Calculated properties

| Compound | Method | Remark | Shortest bond from adsorbate Mo to surface Mo [Å] | Shortest bond from adsorbate Br to surface Mo [Å] | Shortest bond from adsorbate C to surface Mo [Å] | Shortest bond from adsorbate H to surface Mo [Å] | Longest Mo-Br bond length within the adsorbate [Å] | Mo-C bond length within the adsorbate [Å] |
|---|---|---|---|---|---|---|---|---|
| Mo(CH3)Br3* on Mo(110) | rev-vdW-DF2 | some starts fell apart, so it may be short-lived | 2.55 | 2.70 | 2.46 | 2.15 | 2.85 | 2.18 |